Computed values

compound	symmetry	method	result
Mo2Ta2O11	C2/m, #12	r²SCAN	bulk modulus B 62 GPa
Ga4In2Er	Cmmm, #65	r²SCAN	E_form -0.24 eV/atom
NbNiLaBaO6	P2_1/m, #11	r2SCAN+U	shear modulus μ 73 GPa; Young's modulus E 186 GPa
Ho5Al4	P63/mcm	r2SCAN, from the optical spectrum	ωp,intra 1.90 eV
Ba2SiO6Te	P2_12_12_1, #19	HSE06	computed electronic band gap 3.91 eV
TiGeO4	P2/c, #13	HSE06	computed Eg (direct) 4.25 eV; computed Eg^SOC 3.94 eV
Na7CsBr2	P4/mmm, #123	optB86b-vdW	mass density 2.17 g cm⁻³; decomposition energy (negative if stable) 66 meV/atom; electronic DOS g(EF) 0.33 per eV per atom
Nb3LaO6	P6_3/mcm, #193	HSE06	computed electronic band gap 2.15 eV